DFT results

At the DFT-PBEsol level, NdCo2Ge2 (I4/mmm) (remark: not the ground state) shows a lattice constant a of 3.933 Å, a lattice constant c of 10.28 Å, a density of 8.509 g/cm³, a mean distance to the nearest neighbour of 2.468 Å and a shortest distance between two atoms of 2.312 Å. When it is measured, a = 4.038 Å (CeAl2Ga2 type). According to WC, the (10-10) surface of MnNiTe2 (P-3m1) (10.5 Å film) has a work function of 4.68 eV. At the DFT (LDA) level, a (110)-oriented surface of zinc-blende Si0.5Ge0.5 (F-43m) (hydrogen-terminated film, 9.9 Å thick) shows an electron affinity of 3.26 eV. At the MACE-MPA-0 (machine-learned potential) level, CoPdNi2 (C2/m) (remark: without LO-TO splitting) shows a highest zone-center phonon frequency of 249 cm-1. At the HSE06@PBE level, ordered Hf0.75Zr0.25O2 (I-42m) shows a calculated widest gap near the Fermi level of 6.450 eV and a calculated gap between filled and empty levels of 6.450 eV. At the SevenNet-l3i5 (machine-learned potential) level, a neutral V_Pb center (next to 4 S and 2 Te) in Pb3STe2 (I4/mmm) (30-atom supercell, referenced to the pure elements) shows a formation energy of 0.46 eV. At the PET-OMat-S (machine-learned potential) level, the (100) surface of WP (I41md) (8.0 Å film) shows a surface energy of 2.20 J/m2. According to DFT (LDA), a (11-20)-oriented surface of NaFeO2 (sodium ferrite) (R-3m) (film thickness 4.3 Å) has a surface energy of 1.39 J/m2.